Calculated properties

Task: estimate the optB88-vdW//r2SCAN+rVV10 result for MoCl5 adsorbed on a full inhibitor layer of (dimethylamino)trimethylsilane (bound by SiMe3(NMe2) + H* → SiC3H9* + C2H7N; 2.5 per nm²) on amorphous HfO2 with 6.7 OH per nm² (1.19 nm² cell) (remark: not checked against measurements; one patch of a glass that a learned potential made).
Answer: E_ads of the molecule (negative = bound) -0.92 eV

Task: estimate the optB88-vdW//r2SCAN+rVV10 result for dichlorobis(cyclopentadienyl)hafnium adsorbed on a full inhibitor layer of acetic acid (bound by AcOH + OH* → C2H3O2* + H2O; 3.4 per nm²), less one molecule per cell, on amorphous SiO2 with 4.1 OH/nm² (surface cell area 1.45 nm²) (remark: not checked against measurements; one patch of a glass that a learned potential made; the slab has a lower form).
Answer: E_ads of the molecule (negative = bound) -1.21 eV